When the tetragonal bismuth oxyfluoride (001)/cubic cadmium selenide (100) interface is calculated with r2SCAN+rVV10 with HSE06 band edges (remark: this method missed its lab check), the conduction band offset of BiOF with respect to CdSe is 0.41 eV.

When the tetragonal zinc tin phosphide (110)/cubic SiGe(110) interface is calculated with r2SCAN+rVV10 with dielectric-dependent hybrid r2SCAN band edges (remark: not checked against measurements), the conduction band offset of ZnSnP₂ with respect to SiGe is 0.18 eV.

When the rhombohedral cadmium chloride (0001)/tetragonal bismuth oxytelluride (101) interface is calculated with r2SCAN+rVV10 with HSE06 band edges (remark: this method missed its lab check), the conduction band offset of CdCl₂ with respect to Bi₂O₂Te is 0.19 eV.

We ran r2SCAN+rVV10 with HSE06 band edges on the orthorhombic lead chloride (001)/orthorhombic germanium selenide (100) interface (remark: this method missed its lab check) and found that its conduction band offset of PbCl₂ with respect to GeSe is 0.47 eV.

When the hexagonal molybdenum disulfide (0001)/monoclinic Bi₂Se₃O₁₀(110) interface is calculated with r2SCAN+rVV10 with HSE06 band edges (remark: this method missed its lab check), the conduction band offset of MoS₂ with respect to Bi₂Se₃O₁₀ is -0.79 eV.

When the orthorhombic thallium fluoride (001)/β-PbF₂(110) interface is calculated with r2SCAN+rVV10 with HSE06 band edges, the conduction band offset of TlF with respect to PbF₂ is -1.26 eV.

We ran r2SCAN+rVV10 with HSE06 band edges on Fm-3m PbS(100) on I-43m Li3NbO4(100) (remark: this method missed its lab check) and found that its conduction band offset of PbS with respect to Li₃NbO₄ is -2.45 eV.

We ran r2SCAN+rVV10 with HSE06 band edges on the cubic bismuth orthosilicate (100)/hexagonal beryllium oxide (112̄0) interface (remark: this method missed its lab check) and found that its conduction band offset of Bi₄Si₃O₁₂ with respect to BeO is -4.53 eV.